Computed values

| crystal | space group | system | functional | volume [Å³ per atom] |
|---|---|---|---|---|
| HRhS2 | Pmn2_1 | (010) plane strained biaxially by +2% | BEEF-vdW | 17.7 |